DFT results

r2SCAN+rVV10 shifted to the HSE06 gap gives Na5AgBr6 (C2/m) a direct absorption onset at α = 1 μm⁻¹ of 5.11 eV, a calculated absorption onset relative to the band gap of 0.86 eV, a direct absorption onset at α = 10 μm⁻¹ of 5.95 eV, a direct absorption coefficient at 589 nm of 0.00 per μm and an ideal solar conversion efficiency of a 0.5 micron thick PV cell without phonon-assisted absorption of 0.0 %.